Simulation summary

CaLuGaO4 (Pnma, No. 62) by r2SCAN+U, scaled to measurement → energy of Mn²⁺'s emission from r2SCAN+U 1.75 eV
Mg8B12O25Te (P-43m, No. 215) by r2SCAN+U, scaled to measurement → energy of Mn²⁺'s emission from r2SCAN+U 2.45 eV
SrCa(SO4)2 (Amm2, No. 38) by r2SCAN+U, scaled to measurement → energy of Mn²⁺'s emission from r2SCAN+U 2.42 eV
CaSnTeO6 (P312, No. 149), ion: Mn2+ by r2SCAN+U, scaled to measurement → energy of Mn²⁺'s emission from r2SCAN+U 2.48 eV
Ba2MgF6 (I4/mmm, No. 139) by r2SCAN+U, scaled to measurement → energy of Mn²⁺'s emission from r2SCAN+U 1.92 eV
Zn2SCl2 (I-4m2, No. 119) by r2SCAN+U, scaled to measurement → energy of Mn²⁺'s emission from r2SCAN+U 2.36 eV
double perovskite Sr2CdTeO6 by r2SCAN+U, scaled to measurement → energy of Mn²⁺'s emission from r2SCAN+U 2.19 eV
CaLaLuO2F4 (P3m1) by r2SCAN+U, scaled to measurement → energy of Mn²⁺'s emission from r2SCAN+U 2.42 eV
Ca12Hf5GeO24 (P2/m, No. 10) by r2SCAN+U, scaled to measurement → energy of Mn²⁺'s emission from r2SCAN+U 1.62 eV
cubic perovskite CsMgF3 by r2SCAN+U, scaled to measurement → energy of Mn²⁺'s emission from r2SCAN+U 2.25 eV
K2MgSiO4 (Pca21), ion: Mn2+ by r2SCAN+U, scaled to measurement → energy of Mn²⁺'s emission from r2SCAN+U 2.28 eV
SrMgHf2O6 (P42/nmc, No. 137) by r2SCAN+U, scaled to measurement → energy of Mn²⁺'s emission from r2SCAN+U 2.47 eV
CaZr(SO4)F4 (I-4, No. 82) by r2SCAN+U, scaled to measurement (remark: relaxed in a mixed state, so perhaps too high) → energy of Mn²⁺'s emission from r2SCAN+U 2.71 eV
LiCaLaWO6 (P21, No. 4) by r2SCAN+U, scaled to measurement → energy of Mn²⁺'s emission from r2SCAN+U 1.82 eV
CaLa2HfO6 (P21/c, No. 14) by r2SCAN+U, scaled to measurement → energy of Mn²⁺'s emission from r2SCAN+U 1.89 eV
Zn3Sb4O6F6 (I-43m, No. 217) by r2SCAN+U, scaled to measurement → energy of Mn²⁺'s emission from r2SCAN+U 2.08 eV